LiKH2S2 (space group P-4m2, #115), P = 4 GPa | r2SCAN meta-GGA | calculated band gap 3.36 eV